Computed values

| crystal | symmetry | theory | remark | heat of formation [eV atom⁻¹] |
|---|---|---|---|---|
| ordered Mg0.2Zn0.8Se | I-4, #82 | LDA | doubtful: it includes the strain energy of another functional's geometry | -0.76 |
| FrK2Au3Bi2 | R-3m | PET-MAD-S 1.6 (machine-learned potential) | - | -0.44 |
| NaLiAg4Cl6 | Cmmm | GGA-PBEsol | - | -0.89 |
| Sb4As2S3Se6 | P-1, #2 | rev-vdW-DF2 | - | -0.26 |
| TiMoS4 | P-6m2, #187 | r²SCAN+D3(BJ) | - | -1.22 |
| Co3RhCu4Al8 | Imm2, #44 | GGA-PBEsol | - | -0.49 |
| TiTa2Ru5Al2 | P4/mmm, #123 | HSE | doubtful: it includes the strain energy of another functional's geometry | -0.87 |
| Ge5S2Se2Te | Cm, #8 | LDA | doubtful: it includes the strain energy of another functional's geometry | -0.24 |
| MgTaN2 | I41/amd | r²SCAN | - | -1.29 |
| Ti4CrN4 | I4/m, #87 | SevenNet-l3i5 (machine-learned potential) | - | -1.43 |
| TiPtSi2 | Pmn2_1, #31 | BEEF-vdW | doubtful: it includes the strain energy of another functional's geometry | -0.52 |
| Sr4MgIn3 | R-3m, #166 | HSE | doubtful: it includes the strain energy of another functional's geometry | -0.37 |